Task: estimate the HSE06 result for (ClO2)RuF6 (P2/c).
Answer: computed minimum direct band gap 2.94 eV

Task: estimate the r2SCAN result for Cs4CuGe2O7 (P-1).
Answer: computed minimum direct band gap 1.75 eV

Q: What does r2SCAN give for Ag3B6O10I (Pnma)?
A: The computed minimum direct band gap is 3.03 eV and the computed E_gap with SO coupling is 2.98 eV.

Q: What does HSE06 give for K2NpO2Br4 (C2/m)?
A: The computed minimum direct band gap is 2.86 eV.